## trigonal Sc2S3 [P-3m1], 2D sheet, 2L
HSE06+D3 results
calculated band gap: 2.8 eV
measured: bulk Sc2S3 (Fddd): band gap = 2.8 eV

## (001)-oriented monoclinic AlNaSe2 surface [C2/m], 5.6 Å slab
HISS results
calculated band gap: 3.6 eV

## (010)-oriented orthorhombic MoW2Nb2Ta surface [Amm2], 6.8 Å slab
r²SCAN results
calculated band gap: 0.0 eV

## orthorhombic RbCsC2O2 [Cmcm]
HSE06 results
calculated band gap: 3.4 eV